Formula  Space group  Method  Remark  Calculated band gap E_g [eV]
LaLuV2O8  I-4m2  DD-RSH-CAM  -  5.9
PbMn2STe2  Imm2  HSE06 hybrid DFT  not the ground state  1.3